formula, system, functional, remark, result
bare Rh(111), "ordered monolayer of the thiol C12H26S (R-SH → RS* + ½ H2, R = dodecyl)", optB88-vdW on rev-vdW-DF2 geometries, "not checked against measurements; a small difference, which magnifies errors", differential reaction energy per molecule from 4.02 to 4.60 molecules/nm² (negative = favorable) -2.9 eV; differential reaction energy per molecule from 4.60 to 5.36 molecules/nm² (negative = favorable) -2.0 eV
Mn(NH₃)₆³⁺ (aq), "octahedral, S = 2", ωB97M-V/SMD//B3LYP-D4 with no outer waters, -, Mn charge in Knizia's intrinsic atomic orbital scheme 1.65 e; mean IAO partial charge per coordinated ammonia molecule 0.22 e; net atomic charge of the most positive H from IAO population analysis 0.360 e; Mn atomic spin density 3.98
gaseous MoCl4I⁻, "triplet, anion of: tetrachloroiodomolybdenum", ωB97X-D3(BJ), -, Hirshfeld atomic charge of Mo 0.48 e; minimum Hirshfeld charge on a single Cl atom -0.38 e; highest Hirshfeld charge on any Cl atom -0.23 e; Hirshfeld atomic charge of I -0.40 e; Hirshfeld spin population on the Mo atom 1.64; minimum Hirshfeld spin population on any Cl atom 0.05
gas-phase dipolar dissociation e⁻ + SbBr → Sb⁺ + Br⁻ + e⁻, -, CCSD(T)//ωB97X-D3(BJ), not checked against measurements; an atom's spin-orbit lowering may be too small, 0 K thermochemical threshold energy 7.92 eV